DFT results

compound, symmetry, case, functional, result
X2-Lu₂SiO₅, -, "V_{O}[0], O-rich", r²SCAN, formation energy E_f 6.17 eV
TiNb₇N₁₂, Pm, -, r²SCAN, mean atomic volume 9.9 Å³/atom
Zr₉S₂, I4₁/amd, -, r²SCAN, modulus of rigidity (G) 54 GPa; modulus of elasticity in tension 140 GPa
La₄Mg₃W₃O₁₈, C2/m, -, HSE06, mean atomic volume 13.0 Å³/atom
V₃GaC (010) surface, Cmcm, -, r²SCAN, surface energy σ 2.37 J/m2
Ir8Pd3Hg3CdGa3Al6, Pmm2, -, r²SCAN, crystal density 13.45 g cm⁻³; decomposition energy (negative if stable) 17 meV/atom; E_coh 4.94 eV per atom; density of states at the Fermi energy 0.24 per eV per atom
La₂WO₆, I4₁/acd, -, HSE06, calculated band-gap energy 4.78 eV
Pt₇Si₂Bi (001) surface, I4/mmm, -, r²SCAN, workfunction 4.35 eV
Pd₃Hg₂Se, Cmcm, -, r²SCAN, mean atomic volume 18.8 Å³/atom
SrDy₃Si₄, Pmmn, -, r²SCAN+rVV10, mean E_vac for a set of vacancies 1.74 eV
Na₂W₂O₇, P2₁/c, -, r²SCAN, bulk modulus K 51 GPa
Zn3Al6SiP4Se8, I-4, -, HSE06, calculated band-gap energy 2.41 eV
Ta₂WS₆, C2/m, -, r²SCAN, crystal density 6.80 g cm⁻³; decomposition energy (negative if stable) 78 meV/atom; E_coh 5.65 eV per atom; density of states at the Fermi energy 0.30 per eV per atom
BiCuO3, R3c, "neutral O vacancy, O-rich", r²SCAN, formation energy E_f 0.76 eV
Zr₇PtB₈N₂, P6̄m2, -, r²SCAN, formation enthalpy -1.20 eV per atom
Ta₃Au₂C₂, R3̄m, -, r²SCAN, modulus of rigidity (G) 100 GPa; modulus of elasticity in tension 260 GPa
Ba₂CeCu₄O₈, Cmmm, -, r²SCAN, bulk modulus K 125 GPa
La₂O₂(SeO₄), C2/c, -, HSE06, mean atomic volume 14.4 Å³/atom
LiAuO₂, P4₂/mmc, -, HSE06, calculated Eg^dir 3.41 eV; calculated band gap with SOC 2.86 eV
KBa₃Sn₂TaO₁₀, P4/mmm, -, r²SCAN, bulk modulus K 125 GPa
Be₁₃Se₁₅, Cm, -, r²SCAN+rVV10, magnetic moment 0.00 μB per atom
Ag₂MnTeO₆, P6₃22, -, r²SCAN+U+rVV10, mean atomic volume 12.5 Å³/atom
TlIn7Te8Se4, P1, -, r²SCAN+rVV10, calculated band-gap energy 0.85 eV
ScAl(BO3)2, R-3, -, HSE06, formation enthalpy -3.00 eV per atom